Q: What does optB88-vdW give for Br$_{3}$ClNa$_{4}$ (No. 221) (biaxially strained by +2% in the (001) plane, cell otherwise fixed)?
A: The average electron effective mass is 0.35 m_0.

Q: What does LDA give for Mg2GeTiO6 (Cc) (on the lattice of Mg2GeSiO6) (remark: doubtful)?
A: The average electron effective mass is 1.00 m_0.

Task: estimate the PBE result for GeHfO$_{4}$ (No. 65) (biaxially strained by +2% in the (001) plane).
Answer: average electron effective mass 0.35 m_0

Q: What does PBE give for O$_{3}$PbZr (No. 99) (biaxially strained by +1.2% in the (100) plane)?
A: The average electron effective mass is 0.33 m_0.

Q: What does PBE give for GaInN$_{2}$ (No. 156) (remark: doubtful: the gap is so narrow that the bands may be inverted)?
A: The average electron effective mass is 0.04 m_0.

Task: estimate the PBEsol result for La$_{3}$N$_{3}$O$_{4}$Si$_{2}$ (No. 119) (constrained to the La$_{3}$Ti$_{2}$N$_{3}$O$_{4}$ lattice).
Answer: average electron effective mass 0.38 m_0

Q: What does PBE give for CdCs$_{4}$HgTe$_{2}$ (No. 166) (biaxially strained by +2% in the (0001) plane) (remark: doubtful: the k-points may have missed a band edge, or a crossing of bands)?
A: The average electron effective mass is 0.35 m_0.

Task: estimate the PBE+D3(BJ) result for 2H-WSe2 (P63/mmc) (+2% uniaxial strain along [1-100], other dimensions held) (remark: doubtful).
Answer: average electron effective mass 0.49 m_0

Q: What does r2SCAN give for Al$_{3}$Ga$_{3}$In$_{2}$N$_{8}$ (No. 6) (biaxially strained by -3% in the (001) plane)?
A: The average electron effective mass is 0.23 m_0.

Q: What does PBE give for AsBa$_{4}$Bi$_{2}$PZn$_{2}$ (No. 8) (biaxially strained by +3% in the (001) plane, cell otherwise fixed)?
A: The average electron effective mass is 0.73 m_0.

Task: estimate the PBEsol result for Al$_{2}$NbO$_{8}$Ta (No. 5).
Answer: average electron effective mass 3.06 m_0

Q: What does PBE+D3(BJ) give for Ga$_{3}$InO$_{6}$ (No. 8)?
A: The average electron effective mass is 0.20 m_0.

Q: What does rev-vdW-DF2 give for Mo4SSe7 (P3m1) (+2% biaxial strain in the (0001) plane, other dimensions held)?
A: The average electron effective mass is 0.67 m_0.

Task: estimate the PBE result for HfZrO4 (I41/a).
Answer: average electron effective mass 0.84 m_0

Task: estimate the PBEsol result for cubic Br$_{6}$K$_{2}$Sn.
Answer: average electron effective mass 0.28 m_0

Task: estimate the PBEsol result for ScGaAs2 (P3m1).
Answer: average electron effective mass 0.75 m_0

Task: estimate the PBEsol+D3(BJ) result for Ge$_{2}$N$_{2}$O (No. 44) (uniaxial strain ∥ [010]: +1.5%).
Answer: average electron effective mass 0.33 m_0

Task: estimate the PBE+D3(BJ) result for Ga$_{4}$In$_{4}$SSe$_{7}$ (No. 156) (biaxially strained by +1.5% in the (0001) plane) (remark: doubtful: the gap is so narrow that the bands may be inverted).
Answer: average electron effective mass 0.08 m_0

Task: estimate the PBE result for InN$_{4}$Sc$_{3}$ (No. 12) (biaxially strained by -2% in the (001) plane).
Answer: average electron effective mass 0.43 m_0

In experiments on unstrained CSi (6H, P63mc), the electron mass is 0.61 m_e.
Task: estimate the PBEsol result for moissanite-6H (CSi) (uniaxial strain ∥ [0001]: -1.5%) (remark: doubtful: the k-points may have missed a band edge, or a crossing of bands).
Answer: average electron effective mass 0.43 m_0

Task: estimate the rev-vdW-DF2 result for ScInN2 (Pna21).
Answer: average electron effective mass 0.50 m_0

Q: What does PBEsol give for ZnCdGeSiO6 (R3)?
A: The average electron effective mass is 0.25 m_0.

Q: What does rev-vdW-DF2 give for BeF$_{4}$Sr (No. 59)?
A: The average electron effective mass is 0.57 m_0.

Task: estimate the PBE result for GeO$_{4}$Si (No. 5) (biaxially strained by -2.4% in the (001) plane).
Answer: average electron effective mass 0.58 m_0